DFT results

Compound & Symmetry & Case & Method & Remark & net magnetization [μ_B/atom] \\
\hline
Gd$_{3}$ScC & Pm$\bar{3}$m & using the Gd$_{3}$ScO cell parameters & optB86b-vdW+U & doubtful & 4.6 \\
CrCuTe$_{4}$ & P2/m & biaxially strained by -1.5% in the (100) plane & r2SCAN & - & 0.5 \\